GaBPSb [P3m1], [0001] axis strained uniaxially by -3%; DFT (PBEsol); incompressibility: 102 GPa
Ba2InVO6 [Fm-3m]; DFT (PBEsol); minimum optical phonon frequency ω_min at the Γ point (imaginary modes negative): 93.20 1/cm; lattice thermal conductivity (κ_xx + κ_yy + κ_zz)/3 at 300 K: 4.349 W/m·K; average lattice thermal conductivity of the isotopically pure crystal at 300 K: 4.355 W/m·K